Computed values

r²SCAN gives tetragonal WB a high-energy cut-off of the phonon spectrum of 86 meV. r²SCAN predicts that YCu4Al in Cmmm has a high-energy cut-off of the phonon spectrum of 45 meV. r²SCAN gives HoRu3B2 in P6/mmm a high-energy cut-off of the phonon spectrum of 89 meV. r²SCAN gives TaMo3 in Immm a high-energy cut-off of the phonon spectrum of 33 meV.